{"compound": "Ni2RhGe", "space_group": "P4/mmm", "method": "r2SCAN meta-GGA", "colour parameter L*": 84, "CIELAB red-green coordinate a*": 0.00, "b*": -1, "CIE 1976 a,b chroma": 1}
{"compound": "YScMg", "space_group": "I4mm", "method": "r2SCAN meta-GGA", "colour parameter L*": 82, "CIELAB red-green coordinate a*": -4, "b*": 2, "CIE 1976 a,b chroma": 5}
{"compound": "Ca2Au2Ga", "space_group": "Immm", "method": "r2SCAN meta-GGA", "colour parameter L*": 88, "CIELAB red-green coordinate a*": -3, "b*": 6, "CIE 1976 a,b chroma": 7}
{"compound": "NbPd2Pt9", "space_group": "P4/mmm, no. 123", "method": "r2SCAN meta-GGA", "colour parameter L*": 86, "CIELAB red-green coordinate a*": 1, "b*": 5, "CIE 1976 a,b chroma": 5}
{"compound": "Cu15InAl4", "space_group": "P4/mmm", "method": "r2SCAN meta-GGA", "colour parameter L*": 76, "CIELAB red-green coordinate a*": 19, "b*": -3, "CIE 1976 a,b chroma": 19}
{"compound": "Sc3Pd2Al", "space_group": "P4/mmm", "method": "r2SCAN meta-GGA", "colour parameter L*": 76, "CIELAB red-green coordinate a*": -2, "b*": 11, "CIE 1976 a,b chroma": 11}
{"compound": "Ca2Pd7ZnP3", "space_group": "I-4m2, no. 119", "method": "r2SCAN meta-GGA", "colour parameter L*": 77, "CIELAB red-green coordinate a*": -4, "b*": 3, "CIE 1976 a,b chroma": 5}
{"compound": "CaNi5Sn3", "space_group": "Cmcm", "method": "r2SCAN meta-GGA", "colour parameter L*": 76, "CIELAB red-green coordinate a*": 2, "b*": 7, "CIE 1976 a,b chroma": 7}
{"compound": "IrPtZn5", "space_group": "P4/mmm, no. 123", "method": "r2SCAN meta-GGA", "colour parameter L*": 83, "CIELAB red-green coordinate a*": -1, "b*": 7, "CIE 1976 a,b chroma": 7}
{"compound": "HfPt2Al3", "space_group": "Pmc21, no. 26", "method": "r2SCAN meta-GGA", "colour parameter L*": 81, "CIELAB red-green coordinate a*": -1, "b*": 2, "CIE 1976 a,b chroma": 2}
{"compound": "Mg3Zn4Ga4", "space_group": "Immm, no. 71", "method": "r2SCAN meta-GGA", "colour parameter L*": 89, "CIELAB red-green coordinate a*": -2, "b*": 1, "CIE 1976 a,b chroma": 2}
{"compound": "Zr4AgC3", "space_group": "P63/mmc, no. 194", "method": "r2SCAN meta-GGA", "colour parameter L*": 72, "CIELAB red-green coordinate a*": 0.00, "b*": 2, "CIE 1976 a,b chroma": 2}
{"compound": "Ti2MnIr", "space_group": "P4/mmm, no. 123", "method": "r2SCAN meta-GGA", "colour parameter L*": 81, "CIELAB red-green coordinate a*": -1, "b*": 1, "CIE 1976 a,b chroma": 1}
{"compound": "NiIrZn2", "space_group": "P4/mmm, no. 123", "method": "r2SCAN meta-GGA", "colour parameter L*": 81, "CIELAB red-green coordinate a*": 1, "b*": 0.00, "CIE 1976 a,b chroma": 1}
{"compound": "Y2CuAu", "space_group": "P21/m, no. 11", "method": "r2SCAN meta-GGA", "colour parameter L*": 81, "CIELAB red-green coordinate a*": -1, "b*": 16, "CIE 1976 a,b chroma": 16}
{"compound": "CaBi2NbO8", "space_group": "Cmmm, no. 65", "method": "r2SCAN meta-GGA", "colour parameter L*": 51, "CIELAB red-green coordinate a*": -3, "b*": -6, "CIE 1976 a,b chroma": 6}
{"compound": "Pu2AsS", "space_group": "R-3m, no. 166", "method": "r2SCAN meta-GGA", "colour parameter L*": 65, "CIELAB red-green coordinate a*": -4, "b*": 6, "CIE 1976 a,b chroma": 7}
{"compound": "TiRhPt3", "space_group": "C2/m, no. 12", "method": "r2SCAN meta-GGA", "colour parameter L*": 84, "CIELAB red-green coordinate a*": -1, "b*": -2, "CIE 1976 a,b chroma": 2}
{"compound": "MgB", "space_group": "R-3m", "method": "r2SCAN meta-GGA", "colour parameter L*": 85, "CIELAB red-green coordinate a*": 1, "b*": 1, "CIE 1976 a,b chroma": 2}
{"compound": "Sr2AgAl7", "space_group": "P-4m2", "method": "r2SCAN meta-GGA", "colour parameter L*": 81, "CIELAB red-green coordinate a*": 0.00, "b*": -2, "CIE 1976 a,b chroma": 2}
{"compound": "YAg3", "space_group": "Pm-3n, no. 223", "method": "r2SCAN meta-GGA", "colour parameter L*": 84, "CIELAB red-green coordinate a*": 0.00, "b*": 6, "CIE 1976 a,b chroma": 6}
{"compound": "YCo2SiB", "space_group": "I4mm", "method": "r2SCAN meta-GGA", "colour parameter L*": 73, "CIELAB red-green coordinate a*": 5, "b*": 4, "CIE 1976 a,b chroma": 6}
{"compound": "Zr6CuAl2", "space_group": "P-62m", "method": "r2SCAN meta-GGA", "colour parameter L*": 80, "CIELAB red-green coordinate a*": 0.00, "b*": 4, "CIE 1976 a,b chroma": 4}
{"compound": "Ta4Sb", "space_group": "I4/m, no. 87", "method": "r2SCAN meta-GGA", "colour parameter L*": 78, "CIELAB red-green coordinate a*": -1, "b*": -4, "CIE 1976 a,b chroma": 4}
{"compound": "CaRhAs2", "space_group": "Cmcm, no. 63", "method": "r2SCAN meta-GGA", "colour parameter L*": 73, "CIELAB red-green coordinate a*": 1, "b*": 4, "CIE 1976 a,b chroma": 4}
{"compound": "LaSbO", "space_group": "C2/m, no. 12", "method": "r2SCAN meta-GGA", "colour parameter L*": 66, "CIELAB red-green coordinate a*": -7, "b*": -10, "CIE 1976 a,b chroma": 12}
{"compound": "Heusler Ni2HfAl", "method": "r2SCAN meta-GGA", "colour parameter L*": 71, "CIELAB red-green coordinate a*": -9, "b*": 6, "CIE 1976 a,b chroma": 11}
{"compound": "NdMgSn", "space_group": "I4/mmm, no. 139", "method": "r2SCAN meta-GGA", "colour parameter L*": 72, "CIELAB red-green coordinate a*": 1, "b*": 0.00, "CIE 1976 a,b chroma": 1}
{"compound": "YIrZn2", "space_group": "Pnma", "method": "r2SCAN meta-GGA", "colour parameter L*": 75, "CIELAB red-green coordinate a*": 0.00, "b*": -2, "CIE 1976 a,b chroma": 2}
{"compound": "ordered Hf0.5Zr0.5Fe", "space_group": "P4/mmm, no. 123", "method": "r2SCAN meta-GGA", "colour parameter L*": 77, "CIELAB red-green coordinate a*": 1, "b*": 1, "CIE 1976 a,b chroma": 2}
{"compound": "Tl8HgO4", "space_group": "C2/m, no. 12", "method": "r2SCAN+rVV10", "colour parameter L*": 63, "CIELAB red-green coordinate a*": 1, "b*": 0.00, "CIE 1976 a,b chroma": 1}
{"compound": "LaRh2GeN", "space_group": "Cmcm, no. 63", "method": "r2SCAN meta-GGA", "colour parameter L*": 76, "CIELAB red-green coordinate a*": -1, "b*": 2, "CIE 1976 a,b chroma": 2}